Simulation summary

When WTa4 in R-3m, rhombohedral is calculated with DFT-LDA, the cell volume per atom is 17 Å³ per atom.
We ran DFT-LDA on SnVZr in P4/nmm, tetragonal and found that its cell volume per atom is 19 Å³ per atom.